Computed values

1. underdense amorphous InGaZnO4 of density 5.24 g/cm³, Zn atom (bonded to 4 O at 1.88 to 2.43 Å), defect-free, melt-quenched sample 3: LAK on r²SCAN geometries (remark: such values missed their lab check; a learned potential made the glass) C_Q(⁶⁷Zn) 42.2 MHz
2. α-cristobalite SiO2(101) with 4.9 single silanols per nm², band of the O-H stretch of weakly hydrogen-bonded OH bonded to Si (the lower in wavenumber of 2 such; one mode per cell) at the reacting site after the step O-H* + MoOCl4 → O-MoOCl3* + HCl, 1.6 nm² cell: r²SCAN+rVV10 (remark: the product may have lower forms) average length of the bonds undergoing the stretching vibration 0.967 Å, Cartesian interatomic force constant along the bond 46.2 eV/Å², H···Cl hydrogen-bond length 2.28 Å
3. beta-silicon nitride, B_Si-P_Si, charge 0, C1 symmetry, local vibrational mode: the 2nd highest of 6, mostly of atoms other than the defect's P and B, in a phonon gap: r²SCAN fraction of the mode's kinetic energy on one N atom 1.69 Å from the defect P atom 0.39, fraction of the mode's kinetic energy localized on the defect's P atom 0.09, KE(N)/KE(mode) for N at 1.67 Å from defect P (higher ratio of 2 such atoms) 0.07, kinetic energy distribution (KED) fraction for the more weakly contributing of 2 N atoms located 1.67 Å from the defect P 0.03, fraction of the mode's kinetic energy on one N atom 1.58 Å from the defect B atom 0.03
4. reaction MoHCp2* → MoH(Cp)* + (Cp)* on Mo(111): optB88-vdW//rev-vdW-DF2 (remark: the same calculation in rev-vdW-DF2 missed its lab check; the barrier may be too low, as DFT didn't follow the whole path; the barrier may be far too high, as the path may not begin at the reactant's lowest pose) ETS − EIS, with the adsorbed reactant as initial state 0.87 eV